- amorphous SiO2 with 1.4 free OH per nm², etch step (*O)3Si(OH) + HF(g) + H2O(g) → (*O)2SiF(OH) + *OH + H2O(g) (HF breaking the Si-O back bond, with H2O as the proton's relay), at the Si that starts bonded to O at 1.62, O at 1.64, O at 1.64 and O at 1.66 Å, whose 1.66 Å bond breaks, 1.45 nm² cell: rev-vdW-DF2//r²SCAN+rVV10 (remark: r2SCAN+rVV10 missed its lab check on barriers; a lower path may exist; one patch of a glass that a learned potential made; one site of one small amorphous model; the saddle covers only part of the step; the surface is metastable, as it has a lower form) ΔE‡ relative to the adsorbed reactants 0.59 eV, barrier height relative to the separated reactants -0.58 eV, transition-state energy relative to the adsorbed products 1.96 eV, largest forward energy span between any two states of the reaction profile, including desorption 0.64 eV